First-principles data

[DD-r²SCAN] monoclinic HfO2 (space group P21/c), Ta on Hf's site next to interstitial H, net spin 1 μB at charge -1 and 2 μB at charge -2, in a metastable form at charge -1 (remark: the pair isn't bound at some charges; the host also self-traps holes; such values missed their lab check): vertical emission energy if radiative (hole capture at charge -2) = 4.78 eV
[DFT-r2SCAN] diamond cubic Si (space group Fd-3m), Al on Si's site next to interstitial C, net spin 1 μB at charge 0 and 0 μB at charge -1, in a metastable form at charge 0 (remark: such energies were too low in their lab check): vertical emission energy if radiative (electron capture at charge 0) = 0.25 eV, vertical photoionization energy (electron release from charge -1) = 0.42 eV, vertical emission energy if radiative (hole capture at charge -1) = 0.36 eV, vertical photoionization energy (hole release from charge 0) = 0.52 eV
[DFT-HSE06] wurtzite GaN (space group P63mc), Mg on Ga's site next to a vacancy of Ga, net spin 3 μB at charge -1 and 2 μB at charge -2 (remark: the spin is unsure; the pair isn't bound at some charges; such energies were too low in their lab check): vertical emission energy if radiative (electron capture at charge -1) = 1.00 eV, vertical photoionization energy (electron release from charge -2) = 2.00 eV, vertical emission energy if radiative (hole capture at charge -2) = 1.21 eV, vertical photoionization energy (hole release from charge -1) = 2.22 eV
[DFT-HSE06] baddeleyite (zirconia), substitutional vanadium impurity at the zirconium site, total spin moment of 1 μB in the +2 charge state and 0 μB in the +1 charge state (remark: the same atoms are lower as another defect; such energies were too low in their lab check): vertical emission energy if radiative (electron capture at charge +2) = 3.60 eV
[DD-r²SCAN] HfZrO4 (space group Pc), Au on Hf's site, net spin 1 μB at charge -2 and 0 μB at charge -3 (remark: it has rearranged away from the named sites; such values missed their lab check): vertical emission energy if radiative (electron capture at charge -2) = 1.15 eV, vertical photoionization energy (electron release from charge -3) = 4.38 eV
[DFT-HSE06] hexagonal lanthanum oxide (space group P3̄m1), substitutional cobalt impurity at the lanthanum site, spin state with total moment 3 μB for defect charge -1 and 2 μB for defect charge -2, metastable form of the defect at charge -1 (remark: it has rearranged away from the named sites; such energies were too low in their lab check): vertical emission energy if radiative (electron capture at charge -1) = 0.49 eV, vertical photoionization energy (electron release from charge -2) = 2.78 eV
[DFT-HSE06] beta-silicon nitride, pair made of a substitutional boron impurity at the silicon site and a substitutional carbon impurity at the silicon site, spin state with total moment 2 μB for defect charge +1 and 1 μB for defect charge 0, metastable form of the defect at charge 0 (remark: such energies were too low in their lab check): vertical emission energy if radiative (electron capture at charge +1) = 3.84 eV, vertical photoionization energy (hole release from charge +1) = 1.92 eV
[DD-r²SCAN] 4H-silicon carbide, pair made of a substitutional oxygen impurity at the carbon site and a hydrogen interstitial, at a hexagonal (h) C lattice site, total spin moment 0 μB in the +3 charge state and 1 μB in the +2 charge state (remark: one charge is never the lowest (negative U); the pair isn't bound at some charges; such values missed their lab check): vertical emission energy if radiative (electron capture at charge +3) = 1.16 eV, vertical photoionization energy (electron release from charge +2) = 2.97 eV, vertical emission energy if radiative (hole capture at charge +2) = 0.53 eV, vertical photoionization energy (hole release from charge +3) = 2.34 eV
[DFT-HSE06] wurtzite aluminum nitride (space group P6₃mc), pair made of a substitutional gallium impurity at the aluminum site and a vacancy on the nitrogen sublattice, total spin moment of 0 μB in the +1 charge state and 1 μB in the 0 charge state (remark: such energies were too low in their lab check): vertical emission energy if radiative (electron capture at charge +1) = 0.67 eV, vertical photoionization energy (electron release from charge 0) = 2.39 eV, vertical emission energy if radiative (hole capture at charge 0) = 3.20 eV, vertical photoionization energy (hole release from charge +1) = 4.92 eV
[HISS] sapphire (alumina), substitutional nitrogen impurity at the oxygen site, total spin moment of 1 μB in the +2 charge state and 0 μB in the +1 charge state (remark: the spin is unsure; such values missed their lab check): vertical emission energy if radiative (electron capture at charge +2) = 5.73 eV, vertical photoionization energy (hole release from charge +2) = 3.71 eV
[DFT-r2SCAN] bixbyite indium oxide, nitrogen interstitial, total spin moment of 2 μB in the +1 charge state and 1 μB in the 0 charge state (remark: the host also self-traps holes; such energies were too low in their lab check): vertical emission energy if radiative (hole capture at charge 0) = 0.57 eV
[DFT-HSE06] zinc-blende CdTe (space group F-43m), Zr on Cd's site, net spin 0 μB at charge +2 and 1 μB at charge +1 (remark: such energies were too low in their lab check): vertical emission energy if radiative (electron capture at charge +2) = 0.41 eV, vertical photoionization energy (electron release from charge +1) = 0.91 eV, vertical emission energy if radiative (hole capture at charge +1) = 0.60 eV, vertical photoionization energy (hole release from charge +2) = 1.10 eV
[DD-r²SCAN] MgO (magnesium oxide) (space group Fm3̄m), substitutional rhodium impurity at the magnesium site, total spin moment of 1 μB in the +2 charge state and 0 μB in the +1 charge state (remark: such values missed their lab check): vertical emission energy if radiative (electron capture at charge +2) = 5.93 eV, vertical photoionization energy (electron release from charge +1) = 8.17 eV, vertical emission energy if radiative (hole capture at charge +1) = 0.45 eV, vertical photoionization energy (hole release from charge +2) = 2.69 eV
[HISS] beta-gallium oxide, pair made of a substitutional carbon impurity at the oxygen site and a hydrogen interstitial, 3-fold Ga-coordinated O site, mean distance 1.91 Å, total magnetic moment 1 μB for q = 0 and 0 μB for q = -1 (remark: one charge is never the lowest (negative U); the host also self-traps holes; such values missed their lab check): vertical emission energy if radiative (hole capture at charge -1) = 1.89 eV, vertical photoionization energy (hole release from charge 0) = 4.41 eV